Computed values

BEEF-vdW predicts that Mn₂FeCo [#38] (+1% biaxial strain in the (001) plane, other dimensions held) has a density of electronic states g(E) within roughly 0.2 eV on either side of the Fermi level of 1.371 states/eV per atom.
WC gives Co3CuInBi [P3m1] a density of electronic states g(E) within roughly 0.2 eV on either side of the Fermi level of 0.816 states/eV per atom, an electron spin polarization in an energy window around EF of 4.82 % and a largest atomic spin magnetic moment of 0.595 Bohr magnetons.
PBEsol gives V₂InGe [#123] a density of electronic states g(E) within roughly 0.2 eV on either side of the Fermi level of 0.748 states/eV per atom and an average band velocity magnitude at EF of 3.705 10⁵ m/s.
OFR2 predicts that Heusler MnCo₂Si has a density of electronic states g(E) within roughly 0.2 eV on either side of the Fermi level of 0.304 states/eV per atom, an average band velocity magnitude at EF of 5.129 10⁵ m/s, an electron spin polarization in an energy window around EF of 99.99 % and a largest atomic spin magnetic moment of 3.005 Bohr magnetons. In experiments on MnCo2Si (Fm-3m), the ordered moment is 3.57 μB (Heusler, for Mn).
PBEsol gives CrC [Fm-3m] (-3% biaxial strain in the (001) plane, other dimensions held) a density of electronic states g(E) within roughly 0.2 eV on either side of the Fermi level of 0.964 states/eV per atom, an average band velocity magnitude at EF of 3.380 10⁵ m/s, a largest atomic spin magnetic moment of 0.003 Bohr magnetons, a strain energy of 38.72 meV per atom and an average of the two in-plane principal stresses (tension taken as positive) of -29.25 GPa.
PBEsol+SOC predicts that UPt₄Au [#216] has a density of electronic states g(E) within roughly 0.2 eV on either side of the Fermi level of 1.315 states/eV per atom, a largest atomic spin magnetic moment of 0.985 Bohr magnetons and a largest orbital moment magnitude on any atom of 1.689 Bohr magnetons.
BEEF-vdW predicts that MnNiP [#129] has a density of electronic states g(E) within roughly 0.2 eV on either side of the Fermi level of 0.507 states/eV per atom, an electron spin polarization in an energy window around EF of -69.40 %, a largest atomic spin magnetic moment of 2.183 Bohr magnetons, a magnetocrystalline anisotropy energy (positive for an easy axis) of -0.091 meV per atom, a uniaxial magnetocrystalline anisotropy constant Ku (positive for easy axis) of -1.329 MJ/m³ and an orbital moment m_orb of the most strongly magnetic element of 0.006 Bohr magnetons.
optB88-vdW predicts that As2Te5 [C2/m] has a density of electronic states g(E) within roughly 0.2 eV on either side of the Fermi level of 0.133 states/eV per atom.